free-standing α-Ga₂O₃(112̄0) thin film (corundum, R3̄c, 6 cation layers), Miller indices referred to a 5.0 × 5.0 × 13.4 Å cell, 4 H₂O adsorbed per 39 Å² surface cell on each side
functional: r2SCAN+rVV10
remark: not checked against measurements
energy relative to the bulk β (C2/m) phase and free H2O at 0 K: -103.3 meV per cation
energy of the crystal that it was cut from relative to the bulk β (C2/m) phase: -1.3 meV per cation